| crystal | space group | functional | formation energy [eV per atom] | expt. |
|---|---|---|---|---|
| NaOsAlH6 | F-43m, no. 216 | r2SCAN+rVV10 | 0.03 | - |
| K3ReNCl5 | P1, no. 1 | rev-vdW-DF2 | -1.42 | - |
| NaNbS3 | R3c, no. 161 | r2SCAN+rVV10 | -1.08 | - |
| NaI | R-3m | r2SCAN+rVV10 | -1.46 | NaI (Fm-3m): formation enthalpy = -288 kJ/mol, or -1.49 eV/atom (298 K) |
| LiSrAlF6 | P-31c | r²SCAN | -3.87 | - |
| α-SnS | - | optB86b-vdW | -0.54 | formation enthalpy = -100 kJ/mol (298 K) |
| AgC4N3 | Cmcm, no. 63 | r²SCAN | 0.50 | - |
| Sr7Tl6Br2 | I4/mmm | r²SCAN | -0.86 | - |
| MgRh2H2 | I4/mmm, no. 139 | r²SCAN | -0.19 | - |
| Li3AuS2 | Ibam | HSE | -1.14 | - |
| Ag2AlIO6 | R3, no. 146 | r²SCAN | -1.02 | - |
| MgAl2Te2S2 | R-3m, no. 166 | r2SCAN+rVV10 | -1.04 | - |
| Li5Al3Si2As2 | I-4m2, no. 119 | HSE | -0.52 | - |
| HfSeS | R3m, no. 160 | HSE06+D3 | -1.64 | - |
| LaIr3B2 | P6/mmm, no. 191 | r²SCAN | -0.71 | - |
| α-LaS2 | - | r2SCAN+rVV10 | -2.18 | LaS2 (phase not stated): formation enthalpy = -156.7 kcal/mol (298 K) |